Computed values

compound; symmetry; functional; optical dielectric constant (real part, 633 nm); Im(ε) at 633 nm
SbSnTe₂; P4/mmm; r2SCAN+rVV10; -23; 21
AgGa₂YZn; I4̄m2; r2SCAN meta-GGA; -2.4; 15